Calculated properties

[r2SCAN meta-GGA] SrHg2In2 in I4/mmm, r2SCAN structure: mean Fermi velocity vF = 9.89 ×10⁵ m/s
[DFT (PBEsol)] β1-NiZn, r2SCAN structure: mean Fermi velocity vF = 8.02 ×10⁵ m/s
[r2SCAN meta-GGA] NbRuP in Pnma, r2SCAN structure, axes b < a < c: mean Fermi velocity vF = 3.21 ×10⁵ m/s
[r²SCAN + spin-orbit coupling] PtPb in P63/mmc, r2SCAN structure: mean Fermi velocity vF = 8.78 ×10⁵ m/s